Simulation summary

r²SCAN+rVV10 predicts that Ba1 N1 in C2/m (300 K) has a phonon frequency at which cumulative κ_lat reaches 50% of the total of 40 cm-1 and a phonon frequency at which cumulative κ_lat reaches 90% of the total of 105 cm-1.